DFT results

α-TeO2 (P41212), C on O's site | HSE06 | transition level above valence band (+4/+2): 1.36 eV | transition level below conduction band (+4/+2): 2.79 eV
wurtzite aluminum antimonide, C_Sb defect | r2SCAN+rVV10 with HSE06 band edges | transition level above valence band (0/-1): 0.05 eV | transition level below conduction band (0/-1): 1.59 eV
3C-silicon carbide (No. 216), B_C defect | r2SCAN | transition level above valence band (+1/0): -0.01 eV | transition level above valence band (0/-1): 0.41 eV; vs expt.: SiC (3C, F-43m): defect level above the valence band = 730 meV (for B, acceptor, approximate)
Rb2CuTaSe4 (No. 70), Vac_Ta defect | HSE06 (remark: further charges may be stable) | transition level above valence band (+1/0): 1.26 eV | transition level below conduction band (+1/0): 1.65 eV | transition level above valence band (0/-1): 1.53 eV | transition level below conduction band (0/-1): 1.38 eV
rutile (titanium dioxide), Mg_Ti-Vac_O complex | HSE06 (remark: sensitive to the host's soft mode; the host may rearrange around Mg_Ti–v_O(+2)) | transition level above valence band (+2/0): 0.57 eV | transition level below conduction band (+2/0): 2.81 eV
ordered Sr0.5Ca0.5CO3 (No. 26), Vac_Ca defect | r2SCAN with HSE06 band edges (remark: further charges may be stable) | transition level above valence band (-1/-2): 2.42 eV | transition level below conduction band (-1/-2): 4.36 eV
CsMgH3 (No. 166), Cu_Mg defect, site 6c at 0 0 0.38 | r2SCAN with HSE06 band edges (remark: further charges may be stable) | transition level above valence band (0/-1): 2.35 eV | transition level below conduction band (0/-1): 1.33 eV
orthorhombic germanium monosulfide (No. 62), F_S defect | HSE06 | transition level above valence band (+1/-1): 1.14 eV | transition level below conduction band (+1/-1): 0.55 eV
ordered Mg0.5Cd0.5Te0.25Se0.75 (No. 5), Al_Mg defect | HSE06 | transition level above valence band (+1/0): 2.35 eV | transition level below conduction band (+1/0): 0.04 eV
bismuth telluride (No. 12), Sn_Bi defect, site 4i at 0.23 0 0.69 | r2SCAN+rVV10 with HSE06 band edges | transition level above valence band (+1/-1): 0.30 eV | transition level below conduction band (+1/-1): 0.24 eV
La3CuSiS7 (P63), Mg on Cu's site | r2SCAN with HSE06 band edges | transition level above valence band (+1/0): 2.61 eV | transition level below conduction band (+1/0): 0.06 eV
ordered In0.5Ga0.5N (No. 26), Ga_i defect | r2SCAN with HSE06 band edges (remark: further charges may be stable) | transition level above valence band (+3/+2): 1.49 eV | transition level below conduction band (+3/+2): 0.10 eV | transition level above valence band (+2/+1): 1.54 eV | transition level below conduction band (+2/+1): 0.05 eV | transition level above valence band (+1/0): 1.57 eV | transition level below conduction band (+1/0): 0.01 eV
delafossite copper scandium oxide (No. 166), F_O defect | HSE06 (remark: further charges may be stable) | transition level above valence band (+1/-1): 2.84 eV | transition level below conduction band (+1/-1): 0.76 eV
Sr4O(SeO3)Se2 (No. 6), Vac_Sr defect, site 2c at 0.75 0.28 0.5 | r2SCAN with HSE06 band edges (remark: further charges may be stable) | transition level above valence band (0/-2): 1.34 eV | transition level below conduction band (0/-2): 2.01 eV
CoP2 (P21/c), S on P's site, site 4e at 0.34 0.63 0.13 | r2SCAN with HSE06 band edges | transition level above valence band (+1/0): 0.75 eV | transition level below conduction band (+1/0): 0.02 eV
cubic perovskite strontium metasilicate, Cl_O defect | r2SCAN with HSE06 band edges | transition level above valence band (+1/0): 4.70 eV | transition level below conduction band (+1/0): 0.01 eV